B2GP-PLYP-D3(BJ)//ωB97X-D3(BJ) predicts that the gas-phase DEA channel SeBr(NH2) + e⁻ → SeBr + NH2⁻ (remark: not checked against measurements) has a thermodynamic energy threshold E_thr at 0 K of 1.83 eV.

PBE0-D3(BJ)//ωB97X-D3(BJ) predicts that the gas-phase dissociative electron attachment e⁻ + ZnEt(nPr) → ZnEt⁻ + nPr (remark: not checked against measurements) has a thermodynamic energy threshold E_thr at 0 K of 2.00 eV.

ωB97M-V//ωB97X-D3(BJ) predicts that the dissociation of an isolated CF3CHFCHF2 molecule into CF3CHFCHF and F⁻ upon capture of a free electron (parent molecule: 1,1,1,2,3,3-hexafluoropropane) (remark: not checked against measurements) has a thermodynamic energy threshold E_thr at 0 K of 1.65 eV.

CCSD(T)//ωB97X-D3(BJ) gives the gas-phase dissociative ionization e⁻ + Ge(SiH3)3 → Ge(SiH3)2 + SiH3⁺ + 2 e⁻ (remark: not checked against measurements) a thermodynamic energy threshold E_thr at 0 K of 10.46 eV.

CCSD(T)//ωB97X-D3(BJ) predicts that the gas-phase reaction e + WF4 → WF3 + F⁺ + 2e (remark: not checked against measurements; a ground state's spin is unsure) has a thermodynamic energy threshold E_thr at 0 K of 22.78 eV.

ωB97M-V//ωB97X-D3(BJ) gives the gas-phase dissociative electron attachment e⁻ + FeCpEt(CO) → FeCp(CO) + C2H5⁻ (remark: not checked against measurements; a ground state's spin is unsure) a thermodynamic energy threshold E_thr at 0 K of 1.94 eV.

B2GP-PLYP-D3(BJ)//ωB97X-D3(BJ) gives the appearance of Li⁺ from gas-phase LiCl under electron impact (co-products: Cl + 2 e⁻) (remark: not checked against measurements) a thermodynamic energy threshold E_thr at 0 K of 10.16 eV.

B2GP-PLYP-D3(BJ)//ωB97X-D3(BJ) gives the gas-phase reaction e + SnF3I → SnF3 + I⁺ + 2e (remark: not checked against measurements) a thermodynamic energy threshold E_thr at 0 K of 12.79 eV.

PBE0-D3(BJ)//ωB97X-D3(BJ) gives the gas-phase dissociative electron attachment e⁻ + MoCpH2 → MoH2⁻ + Cp (remark: not checked against measurements) a thermodynamic energy threshold E_thr at 0 K of 2.37 eV.

ωB97M-V//ωB97X-D3(BJ) predicts that the gas-phase ion-pair formation e⁻ + CHF2CF2CH2F → CH2FCF2⁻ (as loosely held pieces) + CHF2⁺ + e⁻ (parent molecule: 1,1,2,2,3-pentafluoropropane) (remark: not checked against measurements) has a thermodynamic energy threshold E_thr at 0 K of 10.37 eV.

CCSD(T)//ωB97X-D3(BJ) predicts that the gas-phase dissociative electron attachment e⁻ + CMe → C⁻ + CH3 (remark: not checked against measurements) has a thermodynamic energy threshold E_thr at 0 K of 2.37 eV.

B2GP-PLYP-D3(BJ)//ωB97X-D3(BJ) predicts that the gas-phase dissociative electron attachment e⁻ + BCl2(NEtMe) → BCl(NEtMe) + Cl⁻ (remark: not checked against measurements) has a thermodynamic energy threshold E_thr at 0 K of 1.58 eV.

PBE0-D3(BJ)//ωB97X-D3(BJ) gives the gas-phase dissociative ionization e⁻ + SnMe3(OSiH3) → SnMe2(OSiH3) + CH3⁺ + 2 e⁻ (remark: not checked against measurements) a thermodynamic energy threshold E_thr at 0 K of 12.85 eV.

r²SCAN-D4//ωB97X-D3(BJ) gives the gas-phase dissociative ionization e⁻ + GaCl3(NHMe2) → GaCl2(NHMe2)⁺ + Cl + 2 e⁻ (remark: not checked against measurements) a thermodynamic energy threshold E_thr at 0 K of 10.94 eV.

B2GP-PLYP-D3(BJ)//ωB97X-D3(BJ) predicts that the appearance of In⁺ from gas-phase InBr under electron impact (co-products: Br + 2 e⁻) (remark: not checked against measurements) has a thermodynamic energy threshold E_thr at 0 K of 9.64 eV.

CCSD(T)//ωB97X-D3(BJ) gives the gas-phase dissociative ionization e⁻ + Me2NNH2 → (CH3)2NNH + H⁺ + 2 e⁻ (parent molecule: 1,1-dimethylhydrazine) a thermodynamic energy threshold E_thr at 0 K of 17.02 eV.

r²SCAN-D4//ωB97X-D3(BJ) gives the gas-phase reaction e + ZrCl(OH)2 → OH⁺ + ZrCl(OH) + 2e (remark: not checked against measurements; a ground state's spin is unsure) a thermodynamic energy threshold E_thr at 0 K of 18.57 eV.

ωB97M-V//ωB97X-D3(BJ) gives the gas-phase dissociative ionization e⁻ + RhCp(PH3) → RhCp⁺ + PH3 + 2 e⁻ (remark: not checked against measurements; a ground state's spin is unsure) a thermodynamic energy threshold E_thr at 0 K of 7.96 eV.

PBE0-D3(BJ)//ωB97X-D3(BJ) gives the gas-phase dissociative ionization e⁻ + Al(C5Me5)Me2 → AlMe2⁺ + C5Me5 + 2 e⁻ (remark: not checked against measurements) a thermodynamic energy threshold E_thr at 0 K of 9.34 eV.

ωB97M-V//ωB97X-D3(BJ) gives the gas-phase ion-pair formation e⁻ + n-C4H10 → nPr⁺ (rearranged) + CH3⁻ + e⁻ (parent molecule: butane) (remark: not checked against measurements) a thermodynamic energy threshold E_thr at 0 K of 10.81 eV.

r²SCAN-D4//ωB97X-D3(BJ) gives the gas-phase dissociative electron attachment e⁻ + MgF(NH2) → MgF + NH2⁻ (remark: not checked against measurements) a thermodynamic energy threshold E_thr at 0 K of 2.76 eV.

PBE0-D3(BJ)//ωB97X-D3(BJ) gives the gas-phase DEA pathway of Mn(CO)3 with Mn(CO)2⁻ as the ionic fragment and CO as the neutral fragment (remark: not checked against measurements; a ground state's spin is unsure) a thermodynamic energy threshold E_thr at 0 K of 0.24 eV.

PBE0-D3(BJ)//ωB97X-D3(BJ) gives gas-phase negative ion formation via e⁻ + ScF3 → ScF2⁻ + F (remark: not checked against measurements) a thermodynamic energy threshold E_thr at 0 K of 5.61 eV.

ωB97M-V//ωB97X-D3(BJ) predicts that the gas-phase dissociative electron attachment e⁻ + GaMe2(NMe2) → GaMe(NMe2) + CH3⁻ (remark: not checked against measurements) has a thermodynamic energy threshold E_thr at 0 K of 3.25 eV.